Simulation summary

a (100)-oriented NiCoFe surface [I4mm] (3.7 Å thick layer) was studied in LDA, where its density of states within about 0.2 eV of the Fermi level equals 1.361 states/eV per atom, its spin polarisation near the Fermi level equals -76.22 % and its largest spin moment on one atom equals 2.947 μB.
Ir₂Co [P-3m1] was studied in WC, where its density of states within about 0.2 eV of the Fermi level equals 1.080 states/eV per atom, its mean Fermi velocity equals 4.639 10⁵ m/s, its spin polarisation near the Fermi level equals -15.09 % and its largest spin moment on one atom equals 1.400 μB.
a (11-20)-oriented VTiC₂ surface [R-3m] (9.0 Å thick layer) was studied in PBE, where its density of states within about 0.2 eV of the Fermi level equals 0.470 states/eV per atom.
FeCo2 [P-3m1] was studied in PBE, where its density of states within about 0.2 eV of the Fermi level equals 0.982 states/eV per atom, its mean Fermi velocity equals 3.105 10⁵ m/s, its spin polarisation near the Fermi level equals -63.84 % and its largest spin moment on one atom equals 2.500 μB.
a (010)-oriented C54 titanium digermanide surface (10.8 Å thick layer) was studied in PBE, where its density of states within about 0.2 eV of the Fermi level equals 0.544 states/eV per atom.
Within r2SCAN, a (11-20)-oriented CoRh surface [R-3m] (7.8 Å thick layer) is found to have a density of states within about 0.2 eV of the Fermi level of 1.041 states/eV per atom, a spin polarisation near the Fermi level of -36.67 % and a largest spin moment on one atom of 2.161 μB.
a (10-10)-oriented CuCo₂ surface [P-3m1] (6.4 Å thick layer) was studied in PBEsol, where its density of states within about 0.2 eV of the Fermi level equals 1.071 states/eV per atom, its spin polarisation near the Fermi level equals -67.89 % and its largest spin moment on one atom equals 1.808 μB.
A thin (100)-oriented layer of PdHf₂ (approximately 8 Å thick) was studied in PBEsol, where its density of states within about 0.2 eV of the Fermi level equals 0.792 states/eV per atom.